Calculated properties

H₂O* + O* → 2 OH* on the Ru(0001) surface / RPBE//rev-vdW-DF2 (remark: not checked against measurements) / energy of reaction with all species adsorbed separately 0.39 eV
SiH(CH₃)₂(a) → Si(CH₃)₂(a) + H(a) on the Mo(110) facet / RPBE//rev-vdW-DF2 (remark: not checked against measurements) / energy of reaction with all species adsorbed separately -0.11 eV